First-principles data

Q: What does RPBE//r2SCAN+rVV10 give for the reaction PH3(g) → PH2* + H* (dissociative adsorption) at the two atoms of the upper terrace's last dimer (bare Si and bare Si) on otherwise H-covered Si(001)-2×1 with rebonded SB steps (4.73 nm² cell) (remark: not checked against measurements)?
A: The adsorption energy before reaction (negative if bound) is -0.53 eV and the reaction energy (from the separated reactants to the product) is -1.88 eV.